Relaxed structures from a DFT study of Ga on Al's site at the 1/2⟨110⟩ 60° dislocation in Al (Fm-3m)

They can include metastable forms and reference structures, such as a clean host or a free molecule. Learned potentials proposed many of the starting structures, and made any amorphous part.

The defect in the dipole's cell (Al629Ga), relaxed in PBEsol with the first 429 atoms held:
630
Lattice="43.3893 0 -0.7098 1.2841 27.7781 0.7352 0 0 8.5178" pbc="T T T"
Al 25.912 0.876 -0.267
Al 20.826 1.059 -0.305
Al 22.583 3.271 -0.233
Al 24.313 5.518 -0.17
Al 21.109 7.94 -0.125
Al 22.811 10.21 -0.08
Al 24.48 12.485 -0.044
Al 26.127 14.764 -0.018
Al 29.335 19.42 0.063
Al 27.115 21.808 0.186
Al 3.698 10.674 0.251
Al 32.484 21.824 0.323
Al 28.861 24.051 0.342
Al 23.665 24.211 0.286
Al 25.457 26.413 0.371
Al 30.59 26.328 0.469
Al 34.118 24.101 0.629
Al 2.873 1.386 0.794
Al 4.491 3.717 0.83
Al 37.713 21.954 0.808
Al 39.265 24.295 0.781
Al 44.328 24.488 0.819
Al 41.233 19.77 0.943
Al 42.745 22.14 0.854
Al 8.019 1.49 0.991
Al 23.372 0.953 1.127
Al 18.273 1.177 1.109
Al 13.153 1.408 1.09
Al 9.747 3.768 1.118
Al 6.125 5.994 1.135
Al 36.403 19.545 1.119
Al 25.104 3.194 1.203
Al 20.053 3.373 1.179
Al 14.944 3.61 1.175
Al 21.814 5.596 1.242
Al 16.768 5.804 1.251
Al 11.492 6.012 1.274
Al 23.559 7.853 1.292
Al 18.676 8.045 1.302
Al 13.914 8.303 1.338
Al 9.278 8.399 1.398
Al 20.391 10.314 1.353
Al 15.6 10.571 1.396
Al 22.07 12.585 1.393
Al 17.28 12.84 1.433
Al 23.725 14.857 1.426
Al 31.666 19.453 1.421
Al 10.841 10.766 1.463
Al 12.485 13.056 1.479
Al 18.94 15.113 1.468
Al 14.131 15.335 1.505
Al 9.285 15.421 1.545
Al 25.39 17.122 1.455
Al 20.624 17.385 1.509
Al 15.8 17.611 1.541
Al 27.021 19.411 1.516
Al 2.543 26.828 1.519
Al 4.59 8.361 1.597
Al 6.091 10.733 1.584
Al 7.673 13.087 1.55
Al 4.438 15.35 1.617
Al 1.169 17.57 1.647
Al 6.042 17.709 1.586
Al 10.927 17.733 1.557
Al 22.338 19.655 1.564
Al 2.744 19.945 1.594
Al 17.502 19.881 1.586
Al 12.593 20.028 1.586
Al 7.667 20.05 1.58
Al 29.827 21.796 1.633
Al 24.432 21.901 1.617
Al 19.306 22.127 1.638
Al 4.342 22.299 1.57
Al 14.298 22.302 1.631
Al 9.317 22.37 1.6
Al 5.97 24.639 1.578
Al 7.621 26.969 1.622
Al 2.851 12.971 1.67
Al 26.252 24.1 1.717
Al 21.102 24.333 1.704
Al 16.026 24.549 1.694
Al 10.992 24.67 1.651
Al 12.698 26.944 1.728
Al 28.019 26.343 1.823
Al 22.895 26.523 1.777
Al 17.784 26.762 1.766
Al 31.489 24.067 1.857
Al 35.144 21.873 2.079
Al 36.709 24.197 2.152
Al 41.802 24.394 2.223
Al 5.437 1.463 2.298
Al 43.678 19.864 2.326
Al 40.24 22.048 2.268
Al 7.12 3.751 2.441
Al 42.132 17.473 2.403
Al 38.805 19.665 2.425
Al 20.826 1.059 2.534
Al 15.714 1.298 2.523
Al 10.59 1.477 2.476
Al 25.912 0.876 2.572
Al 22.583 3.271 2.606
Al 17.508 3.488 2.596
Al 12.357 3.721 2.583
Al 24.312 5.518 2.669
Al 19.304 5.694 2.663
Al 14.176 5.92 2.684
Al 8.78 6.023 2.666
Al 21.109 7.94 2.714
Al 16.274 8.166 2.736
Al 34.022 19.457 2.706
Al 11.592 8.408 2.785
Al 22.811 10.21 2.76
Al 17.988 10.436 2.791
Al 13.221 10.698 2.846
Al 24.48 12.485 2.796
Al 19.672 12.708 2.832
Al 26.127 14.764 2.822
Al 27.771 17.053 2.838
Al 6.946 8.365 2.88
Al 8.466 10.761 2.934
Al 14.886 12.964 2.875
Al 10.078 13.096 2.929
Al 21.332 14.981 2.868
Al 16.541 15.235 2.907
Al 11.711 15.399 2.942
Al 23.012 17.25 2.905
Al 18.22 17.507 2.947
Al 29.335 19.42 2.902
Al 5.264 13.044 3.023
Al 6.861 15.402 2.995
Al 3.602 17.651 3.031
Al 8.484 17.739 2.988
Al 13.367 17.689 2.969
Al 24.698 19.518 2.963
Al 19.935 19.776 2.998
Al 5.204 20.01 3.003
Al 15.051 19.967 3.008
Al 10.131 20.057 3.002
Al 27.115 21.808 3.026
Al 1.852 22.226 2.984
Al 6.83 22.35 3.002
Al 11.806 22.353 3.037
Al 3.457 24.572 2.968
Al 8.481 24.676 3.034
Al 5.082 26.911 2.983
Al 3.698 10.674 3.091
Al 2.017 15.271 3.087
Al 21.842 22.017 3.05
Al 16.796 22.224 3.058
Al 23.665 24.211 3.125
Al 18.557 24.448 3.121
Al 13.506 24.626 3.097
Al 10.161 26.978 3.105
Al 32.484 21.824 3.162
Al 28.861 24.051 3.181
Al 25.457 26.413 3.21
Al 20.337 26.644 3.191
Al 15.237 26.868 3.173
Al 30.59 26.328 3.308
Al 34.118 24.101 3.468
Al 2.873 1.386 3.633
Al 37.713 21.954 3.647
Al 39.265 24.295 3.62
Al 4.491 3.717 3.669
Al 42.745 22.14 3.694
Al 44.328 24.488 3.658
Al 8.019 1.49 3.83
Al 41.233 19.77 3.782
Al 18.273 1.177 3.948
Al 13.153 1.408 3.929
Al 23.372 0.953 3.966
Al 25.104 3.194 4.042
Al 20.053 3.373 4.018
Al 14.944 3.61 4.014
Al 9.747 3.768 3.958
Al 6.125 5.994 3.974
Al 36.403 19.545 3.958
Al 21.814 5.596 4.082
Al 16.768 5.804 4.09
Al 11.492 6.012 4.114
Al 23.559 7.853 4.131
Al 18.676 8.045 4.142
Al 13.914 8.303 4.177
Al 9.278 8.399 4.238
Al 20.391 10.314 4.192
Al 15.6 10.571 4.235
Al 22.07 12.585 4.233
Al 10.841 10.766 4.302
Al 17.28 12.84 4.272
Al 12.485 13.056 4.318
Al 23.725 14.857 4.265
Al 18.94 15.113 4.308
Al 14.131 15.335 4.344
Al 25.39 17.122 4.294
Al 20.624 17.385 4.349
Al 31.666 19.453 4.26
Al 4.59 8.361 4.436
Al 6.091 10.733 4.423
Al 7.673 13.087 4.389
Al 9.285 15.421 4.384
Al 15.8 17.611 4.38
Al 6.042 17.709 4.425
Al 10.927 17.733 4.397
Al 27.021 19.411 4.355
Al 22.338 19.655 4.403
Al 2.744 19.945 4.433
Al 17.502 19.881 4.426
Al 12.593 20.028 4.425
Al 7.667 20.05 4.419
Al 4.342 22.299 4.409
Al 9.317 22.37 4.44
Al 5.97 24.639 4.417
Al 2.543 26.828 4.358
Al 2.851 12.971 4.509
Al 4.438 15.35 4.456
Al 1.169 17.57 4.487
Al 29.827 21.796 4.472
Al 24.432 21.901 4.456
Al 19.306 22.127 4.477
Al 14.298 22.302 4.47
Al 21.102 24.333 4.543
Al 16.026 24.549 4.533
Al 10.992 24.67 4.49
Al 7.621 26.969 4.461
Al 26.252 24.1 4.556
Al 22.895 26.523 4.617
Al 17.784 26.762 4.605
Al 12.698 26.944 4.567
Al 31.489 24.067 4.696
Al 28.019 26.343 4.662
Al 35.144 21.873 4.918
Al 36.709 24.197 4.991
Al 5.437 1.463 5.137
Al 40.24 22.048 5.107
Al 41.802 24.394 5.062
Al 42.132 17.473 5.243
Al 43.678 19.864 5.165
Al 10.59 1.477 5.316
Al 7.12 3.751 5.281
Al 38.805 19.665 5.265
Al 25.912 0.876 5.411
Al 20.826 1.059 5.374
Al 15.714 1.298 5.362
Al 22.583 3.271 5.445
Al 17.508 3.488 5.436
Al 12.357 3.721 5.422
Al 24.312 5.518 5.508
Al 19.304 5.694 5.502
Al 14.176 5.92 5.523
Al 8.78 6.023 5.506
Al 34.022 19.457 5.545
Al 21.109 7.94 5.553
Al 16.274 8.166 5.576
Al 11.592 8.408 5.624
Al 22.811 10.21 5.599
Al 17.988 10.436 5.63
Al 24.48 12.485 5.635
Al 6.946 8.365 5.72
Al 13.221 10.698 5.685
Al 19.672 12.708 5.671
Al 14.886 12.964 5.714
Al 26.127 14.764 5.661
Al 21.332 14.981 5.707
Al 16.541 15.235 5.746
Al 27.771 17.053 5.677
Al 23.012 17.25 5.744
Al 29.335 19.42 5.742
Al 8.466 10.761 5.773
Al 10.078 13.096 5.768
Al 6.861 15.402 5.835
Al 11.711 15.399 5.781
Al 18.22 17.507 5.787
Al 8.484 17.739 5.827
Al 13.367 17.689 5.809
Al 24.698 19.518 5.802
Al 19.935 19.776 5.837
Al 5.204 20.01 5.842
Al 15.051 19.967 5.847
Al 10.131 20.057 5.841
Al 1.852 22.226 5.823
Al 6.83 22.35 5.841
Al 3.457 24.572 5.807
Al 5.082 26.911 5.823
Al 3.698 10.674 5.93
Al 5.264 13.044 5.863
Al 2.017 15.271 5.926
Al 3.602 17.651 5.871
Al 27.115 21.808 5.865
Al 21.842 22.017 5.889
Al 16.796 22.224 5.897
Al 11.806 22.353 5.877
Al 13.506 24.626 5.936
Al 8.481 24.676 5.873
Al 10.161 26.978 5.945
Al 32.484 21.824 6.002
Al 28.861 24.051 6.02
Al 23.665 24.211 5.965
Al 18.557 24.448 5.96
Al 25.457 26.413 6.049
Al 20.337 26.644 6.031
Al 15.237 26.868 6.012
Al 30.59 26.328 6.147
Al 34.118 24.101 6.307
Al 2.873 1.386 6.472
Al 4.491 3.717 6.508
Al 37.713 21.954 6.486
Al 42.745 22.14 6.533
Al 39.265 24.295 6.459
Al 44.328 24.488 6.497
Al 41.233 19.77 6.622
Al 8.019 1.49 6.669
Al 23.372 0.953 6.806
Al 18.273 1.177 6.787
Al 13.153 1.408 6.769
Al 9.747 3.768 6.797
Al 6.125 5.994 6.814
Al 36.403 19.545 6.797
Al 25.104 3.194 6.882
Al 20.053 3.373 6.858
Al 14.944 3.61 6.853
Al 21.814 5.596 6.921
Al 16.768 5.804 6.929
Al 11.493 6.012 6.953
Al 23.559 7.853 6.971
Al 18.676 8.045 6.981
Al 13.914 8.303 7.016
Al 20.391 10.314 7.032
Al 9.278 8.399 7.077
Al 15.6 10.571 7.074
Al 10.841 10.766 7.142
Al 22.07 12.585 7.072
Al 17.28 12.84 7.112
Al 23.725 14.857 7.105
Al 18.94 15.113 7.147
Al 25.39 17.122 7.134
Al 31.666 19.453 7.1
Al 7.673 13.087 7.228
Al 12.485 13.056 7.157
Al 14.131 15.335 7.183
Al 9.285 15.421 7.223
Al 20.624 17.385 7.188
Al 15.8 17.611 7.219
Al 10.927 17.733 7.236
Al 27.021 19.411 7.194
Al 22.338 19.655 7.243
Al 4.342 22.299 7.248
Al 2.543 26.828 7.197
Al 4.59 8.361 7.275
Al 6.091 10.733 7.262
Al 2.851 12.971 7.348
Al 4.438 15.35 7.295
Al 1.169 17.57 7.326
Al 6.042 17.709 7.265
Al 2.744 19.945 7.273
Al 17.502 19.881 7.265
Al 12.593 20.028 7.264
Al 7.667 20.05 7.258
Al 29.827 21.796 7.312
Al 24.432 21.901 7.295
Al 19.306 22.127 7.316
Al 14.298 22.302 7.31
Al 9.317 22.37 7.279
Al 5.97 24.639 7.256
Al 10.992 24.67 7.33
Al 7.621 26.969 7.301
Al 26.252 24.1 7.396
Al 21.102 24.333 7.382
Al 16.026 24.549 7.372
Al 17.784 26.762 7.445
Al 12.698 26.944 7.406
Al 31.489 24.067 7.536
Al 28.019 26.343 7.502
Al 22.895 26.523 7.456
Al 35.144 21.873 7.758
Al 36.709 24.197 7.831
Al 40.24 22.048 7.947
Al 41.802 24.394 7.901
Al 5.437 1.463 7.977
Al 43.678 19.864 8.005
Al 7.12 3.751 8.12
Al 42.132 17.473 8.082
Al 38.805 19.665 8.104
Al 15.714 1.298 8.202
Al 10.59 1.477 8.155
Al 17.508 3.488 8.275
Al 12.357 3.721 8.262
Al 19.304 5.694 8.341
Al 8.78 6.023 8.345
Al 14.176 5.92 8.362
Al 16.274 8.166 8.415
Al 34.022 19.457 8.385
Al 11.592 8.408 8.464
Al 17.988 10.436 8.47
Al 13.221 10.698 8.524
Al 19.672 12.708 8.511
Al 21.332 14.981 8.546
Al 27.771 17.053 8.516
Al 6.946 8.365 8.559
Al 8.466 10.761 8.613
Al 14.886 12.964 8.553
Al 10.078 13.096 8.607
Al 16.541 15.235 8.586
Al 11.711 15.399 8.621
Al 23.012 17.25 8.583
Al 18.22 17.507 8.626
Al 13.367 17.689 8.648
Al 24.698 19.518 8.641
Al 3.457 24.572 8.647
Al 5.264 13.044 8.702
Al 6.861 15.402 8.674
Al 3.602 17.651 8.71
Al 8.484 17.739 8.667
Al 19.935 19.776 8.677
Al 5.204 20.01 8.681
Al 15.051 19.967 8.687
Al 10.131 20.057 8.68
Al 21.842 22.017 8.728
Al 1.852 22.226 8.663
Al 16.796 22.224 8.737
Al 6.83 22.35 8.681
Al 11.806 22.353 8.716
Al 8.481 24.676 8.713
Al 5.082 26.911 8.662
Al 2.017 15.271 8.766
Al 18.557 24.448 8.8
Al 13.506 24.626 8.776
Al 10.161 26.978 8.784
Al 20.337 26.644 8.87
Al 15.237 26.868 8.852
Al 42.284 10.453 -0.291
Al 39.009 12.644 -0.263
Al 30.989 0.85 -0.161
Al 27.618 3.149 -0.19
Al 40.77 8.048 -0.192
Al 37.441 10.245 -0.189
Al 34.173 12.47 -0.156
Al 36.067 0.99 -0.057
Al 32.641 3.181 -0.116
Al 37.672 3.328 -0.067
Al 29.293 5.448 -0.138
Al 34.27 5.522 -0.109
Al 39.257 5.676 -0.102
Al 26.018 7.792 -0.125
Al 30.941 7.768 -0.118
Al 35.866 7.872 -0.126
Al 27.684 10.087 -0.096
Al 32.567 10.111 -0.124
Al 29.326 12.398 -0.084
Al 30.939 14.732 -0.088
Al 41.155 1.187 -0.003
Al 42.735 3.522 -0.03
Al 2.209 8.272 0.344
Al 0.897 5.864 0.652
Al 35.737 26.431 0.667
Al 40.845 26.63 0.754
Al 42.991 15.171 1.014
Al 39.718 17.365 1.043
Al 41.421 12.757 1.095
Al 38.171 14.949 1.141
Al 28.449 0.841 1.194
Al 43.197 8.152 1.165
Al 39.867 10.343 1.186
Al 36.594 12.545 1.213
Al 34.914 17.144 1.211
Al 33.528 0.907 1.317
Al 30.129 3.143 1.266
Al 35.154 3.247 1.333
Al 26.804 5.466 1.263
Al 31.782 5.469 1.299
Al 36.762 5.59 1.319
Al 41.762 5.769 1.322
Al 28.478 7.763 1.299
Al 33.403 7.81 1.299
Al 38.325 7.952 1.263
Al 25.244 10.131 1.331
Al 30.126 10.08 1.313
Al 35.006 10.169 1.268
Al 31.75 12.418 1.306
Al 33.348 14.776 1.278
Al 38.611 1.085 1.393
Al 40.198 3.423 1.367
Al 26.901 12.42 1.359
Al 28.534 14.723 1.373
Al 30.146 17.058 1.368
Al 1.299 10.57 1.763
Al 33.172 26.355 2.001
Al 1.901 3.62 2.147
Al 38.296 26.53 2.141
Al 0.315 1.288 2.159
Al 3.465 5.944 2.217
Al 43.39 26.732 2.198
Al 43.83 12.869 2.449
Al 42.284 10.453 2.547
Al 40.58 15.061 2.495
Al 37.314 17.248 2.538
Al 27.618 3.149 2.649
Al 40.77 8.048 2.647
Al 39.009 12.645 2.576
Al 35.761 14.847 2.631
Al 30.989 0.85 2.678
Al 32.641 3.181 2.723
Al 29.293 5.448 2.7
Al 34.27 5.522 2.734
Al 39.257 5.676 2.736
Al 26.018 7.792 2.714
Al 30.941 7.769 2.721
Al 35.867 7.874 2.699
Al 27.684 10.087 2.743
Al 32.567 10.11 2.714
Al 37.441 10.245 2.654
Al 34.173 12.47 2.683
Al 32.521 17.086 2.718
Al 36.067 0.989 2.781
Al 41.155 1.187 2.837
Al 37.672 3.328 2.772
Al 42.735 3.523 2.809
Al 29.326 12.398 2.756
Al 30.939 14.732 2.752
Al 2.209 8.272 3.183
Al 0.897 5.864 3.491
Al 35.737 26.431 3.506
Al 40.845 26.631 3.593
Al 41.421 12.757 3.934
Al 42.991 15.172 3.853
Al 39.718 17.365 3.882
Al 28.449 0.841 4.034
Al 43.196 8.152 4.005
Al 39.871 10.346 4.025
Al 38.172 14.949 3.98
Al 30.129 3.143 4.105
Al 26.804 5.466 4.102
Al 31.777 5.467 4.138
Al 28.479 7.763 4.138
Al 33.4 7.808 4.135
Al 38.331 7.956 4.098
Al 35.007 10.175 4.104
Al 31.752 12.416 4.145
Al 36.595 12.55 4.052
Al 33.348 14.775 4.117
Al 34.914 17.144 4.05
Al 33.528 0.907 4.156
Al 38.61 1.085 4.232
Al 35.153 3.244 4.173
Al 40.196 3.424 4.207
Al 36.76 5.588 4.155
Al 41.759 5.77 4.161
Al 25.244 10.131 4.171
Al 30.128 10.079 4.152
Al 26.901 12.42 4.198
Al 28.534 14.723 4.212
Al 30.146 17.058 4.207
Al 1.299 10.569 4.602
Al 33.172 26.355 4.841
Al 0.314 1.288 4.998
Al 1.901 3.62 4.986
Al 38.295 26.529 4.98
Al 43.39 26.731 5.038
Al 3.465 5.944 5.056
Al 43.83 12.869 5.288
Al 40.581 15.062 5.334
Al 42.285 10.453 5.387
Al 39.01 12.647 5.416
Al 37.314 17.248 5.378
Al 30.988 0.849 5.517
Al 27.617 3.149 5.488
Al 29.29 5.447 5.539
Ga 35.867 7.871 5.545
Al 40.77 8.049 5.487
Al 37.448 10.256 5.491
Al 34.174 12.471 5.523
Al 35.761 14.85 5.471
Al 36.067 0.988 5.621
Al 32.638 3.178 5.562
Al 37.671 3.328 5.611
Al 42.733 3.523 5.649
Al 34.261 5.512 5.572
Al 39.251 5.68 5.575
Al 26.017 7.792 5.554
Al 30.94 7.767 5.56
Al 27.684 10.086 5.582
Al 32.572 10.107 5.554
Al 29.327 12.397 5.595
Al 30.939 14.732 5.591
Al 32.521 17.086 5.557
Al 41.154 1.187 5.676
Al 2.209 8.272 6.022
Al 0.897 5.864 6.33
Al 35.736 26.431 6.345
Al 40.845 26.63 6.432
Al 42.992 15.171 6.692
Al 39.718 17.365 6.722
Al 43.197 8.152 6.844
Al 41.421 12.757 6.774
Al 38.172 14.949 6.82
Al 28.449 0.841 6.873
Al 30.129 3.142 6.945
Al 26.804 5.466 6.942
Al 38.327 7.954 6.944
Al 35.007 10.172 6.95
Al 39.871 10.345 6.865
Al 36.594 12.549 6.892
Al 34.914 17.144 6.89
Al 33.527 0.906 6.996
Al 35.152 3.243 7.012
Al 40.196 3.424 7.045
Al 31.776 5.466 6.977
Al 36.761 5.584 7.002
Al 41.759 5.77 7
Al 28.479 7.763 6.978
Al 33.397 7.807 6.981
Al 25.244 10.131 7.01
Al 30.128 10.079 6.991
Al 26.901 12.42 7.037
Al 31.751 12.416 6.983
Al 33.348 14.775 6.957
Al 30.146 17.058 7.046
Al 38.61 1.086 7.071
Al 28.534 14.723 7.051
Al 1.299 10.569 7.441
Al 33.172 26.355 7.68
Al 0.314 1.288 7.837
Al 1.901 3.62 7.825
Al 38.296 26.529 7.82
Al 3.465 5.945 7.895
Al 43.39 26.731 7.877
Al 43.83 12.869 8.128
Al 40.58 15.061 8.173
Al 37.314 17.248 8.217
Al 35.761 14.847 8.31
Al 32.521 17.086 8.397

The defect in the perfect supercell (Al242Ga), relaxed in PBEsol with the first 39 atoms held:
243
Lattice="22.1298 0 1.4196 12.2943 20.8642 1.4196 0 0 8.5178" pbc="T T T"
Al 7.377 6.955 1.42
Al 9.016 9.273 1.42
Al 8.196 4.637 2.839
Al 9.836 6.955 2.839
Al 6.557 9.273 2.839
Al 11.475 9.273 2.839
Al 18.032 11.591 2.839
Al 22.949 11.591 2.839
Al 19.671 13.91 2.839
Al 21.31 16.228 2.839
Al 7.377 6.955 4.259
Al 9.016 9.273 4.259
Al 20.491 11.591 4.259
Al 25.408 11.591 4.259
Al 22.13 13.91 4.259
Al 8.196 4.637 5.679
Al 9.836 6.955 5.679
Al 6.557 9.273 5.679
Al 11.475 9.273 5.679
Al 18.032 11.591 5.679
Al 22.949 11.591 5.679
Al 19.671 13.91 5.679
Al 21.31 16.228 5.679
Al 7.377 6.955 7.098
Al 9.016 9.273 7.098
Al 20.491 11.591 7.098
Al 25.408 11.591 7.098
Al 22.13 13.91 7.098
Al 8.196 4.637 8.518
Al 9.836 6.955 8.518
Al 6.557 9.273 8.518
Al 11.475 9.273 8.518
Al 18.032 11.591 8.518
Al 22.949 11.591 8.518
Al 19.671 13.91 8.518
Al 21.31 16.228 8.518
Al 20.491 11.591 9.937
Al 25.408 11.591 9.937
Al 22.13 13.91 9.937
Al 0.007 -0.001 0.004
Al 2.461 0 1.42
Al 7.377 0 1.42
Al 12.293 0 1.42
Al 17.205 0 1.423
Al 4.098 2.318 1.42
Al 9.015 2.319 1.42
Al 13.933 2.317 1.419
Al 18.849 2.325 1.423
Al 5.737 4.638 1.42
Al 10.655 4.636 1.42
Al 15.573 4.636 1.419
Al 12.295 6.954 1.419
Al 17.211 6.956 1.42
Al 13.934 9.273 1.42
Al 10.655 11.59 1.42
Al 15.573 11.591 1.42
Al 12.295 13.908 1.42
Al 13.933 16.227 1.419
Al 4.919 0 2.84
Al 9.835 0 2.84
Al 14.751 0 2.84
Al 19.671 -0.001 2.847
Al 1.638 2.317 2.84
Al 6.557 2.319 2.839
Al 11.474 2.318 2.839
Al 16.39 2.319 2.84
Al 21.308 2.315 2.838
Al 3.278 4.636 2.839
Al 13.113 4.637 2.839
Al 18.03 4.638 2.84
Al 22.948 4.635 2.84
Al 4.918 6.955 2.84
Al 14.753 6.955 2.839
Al 19.671 6.955 2.84
Al 24.588 6.954 2.84
Al 16.392 9.273 2.839
Al 21.311 9.273 2.84
Al 26.228 9.273 2.839
Al 8.196 11.591 2.839
Al 13.114 11.591 2.84
Al 27.867 11.591 2.839
Al 9.836 13.909 2.84
Al 14.754 13.909 2.839
Al 24.589 13.909 2.839
Al 29.506 13.909 2.839
Al 11.476 16.225 2.84
Al 16.393 16.227 2.839
Al 26.228 16.227 2.84
Al 31.146 16.225 2.838
Al 13.117 18.544 2.84
Al 18.032 18.546 2.839
Al 22.949 18.546 2.839
Al 27.865 18.546 2.838
Al 32.788 18.539 2.842
Al 2.461 0 4.259
Al 7.377 0 4.259
Al 12.293 0 4.259
Al 17.209 0.002 4.259
Al 4.098 2.319 4.259
Al 9.016 2.319 4.259
Al 13.931 2.319 4.259
Al 18.848 2.32 4.259
Al 5.737 4.637 4.259
Al 10.655 4.637 4.259
Al 15.572 4.638 4.259
Al 20.491 4.634 4.259
Al 12.294 6.955 4.259
Al 17.212 6.957 4.259
Al 22.129 6.955 4.259
Al 13.933 9.273 4.259
Al 18.852 9.273 4.259
Al 23.77 9.273 4.259
Al 10.655 11.591 4.259
Al 15.573 11.591 4.259
Al 12.295 13.908 4.259
Al 17.213 13.909 4.259
Al 27.048 13.91 4.259
Al 13.935 16.226 4.259
Al 18.852 16.227 4.259
Al 23.769 16.227 4.259
Al 28.688 16.229 4.259
Al 15.575 18.545 4.259
Al 20.49 18.546 4.259
Al 25.408 18.545 4.259
Al 30.328 18.548 4.257
Al 12.297 20.862 4.259
Al 0.007 0 5.676
Al 4.919 0 5.679
Al 9.835 0 5.679
Al 14.751 0 5.678
Al 19.671 0 5.671
Al 1.641 2.319 5.68
Al 6.557 2.319 5.679
Al 11.474 2.318 5.679
Al 16.389 2.32 5.678
Al 21.308 2.316 5.681
Al 3.278 4.637 5.678
Al 13.113 4.637 5.679
Al 18.031 4.639 5.679
Al 22.948 4.635 5.679
Al 4.918 6.954 5.678
Al 14.753 6.955 5.679
Al 19.671 6.955 5.678
Al 24.588 6.954 5.678
Al 16.392 9.273 5.678
Al 21.311 9.272 5.679
Al 26.228 9.272 5.679
Al 8.196 11.591 5.678
Al 13.114 11.591 5.679
Al 27.866 11.591 5.678
Al 9.835 13.909 5.678
Al 14.754 13.909 5.679
Al 24.589 13.909 5.678
Al 29.507 13.909 5.679
Al 11.476 16.226 5.678
Al 16.393 16.227 5.679
Al 26.228 16.228 5.679
Al 31.145 16.23 5.679
Al 13.117 18.545 5.679
Al 18.032 18.546 5.679
Al 22.949 18.546 5.679
Al 27.868 18.547 5.678
Al 32.788 18.544 5.679
Al 2.462 0.001 7.098
Al 7.377 0 7.098
Al 12.293 0 7.098
Al 17.205 0.001 7.094
Al 4.1 2.319 7.099
Al 9.016 2.318 7.098
Al 13.933 2.317 7.098
Al 18.849 2.325 7.095
Al 5.737 4.637 7.098
Al 10.655 4.636 7.099
Al 15.573 4.637 7.099
Al 20.491 4.639 7.099
Al 12.295 6.954 7.099
Al 17.212 6.956 7.098
Al 22.13 6.955 7.098
Al 13.933 9.273 7.098
Al 18.852 9.274 7.098
Al 23.769 9.273 7.098
Al 10.655 11.591 7.098
Al 15.573 11.591 7.098
Al 12.295 13.908 7.098
Al 17.212 13.91 7.099
Al 27.048 13.91 7.098
Al 13.933 16.228 7.099
Al 18.851 16.228 7.098
Al 23.769 16.227 7.098
Al 28.689 16.229 7.098
Al 15.573 18.547 7.099
Al 20.491 18.546 7.098
Al 25.409 18.546 7.098
Al 30.328 18.549 7.1
Al 4.919 0 8.518
Al 9.835 0 8.518
Al 14.75 -0.001 8.518
Ga 19.671 0 8.518
Al 1.641 2.319 8.518
Al 6.557 2.319 8.518
Al 11.474 2.319 8.518
Al 16.395 2.317 8.518
Al 21.315 2.325 8.518
Al 3.279 4.637 8.518
Al 13.115 4.636 8.518
Al 18.032 4.64 8.518
Al 22.949 4.637 8.518
Al 4.918 6.955 8.518
Al 14.753 6.955 8.518
Al 19.671 6.957 8.518
Al 24.589 6.955 8.518
Al 16.392 9.273 8.518
Al 21.311 9.273 8.518
Al 26.228 9.273 8.518
Al 8.196 11.591 8.518
Al 13.114 11.591 8.518
Al 27.867 11.591 8.518
Al 9.835 13.907 8.518
Al 14.754 13.909 8.518
Al 24.589 13.909 8.517
Al 29.505 13.909 8.517
Al 11.475 16.224 8.518
Al 16.391 16.229 8.518
Al 26.228 16.227 8.517
Al 31.146 16.225 8.518
Al 13.112 18.547 8.518
Al 18.032 18.546 8.518
Al 22.949 18.546 8.518
Al 27.865 18.545 8.518
Al 32.788 18.539 8.514
Al 20.49 4.639 9.937
Al 22.131 6.955 9.938
Al 18.852 9.274 9.938
Al 23.769 9.273 9.938
Al 17.212 13.91 9.937
Al 27.047 13.909 9.937
Al 18.851 16.228 9.937
Al 23.769 16.227 9.937
Al 28.687 16.227 9.937
Al 15.573 18.547 9.938
Al 20.491 18.547 9.938
Al 25.406 18.546 9.937
Al 30.321 18.54 9.937
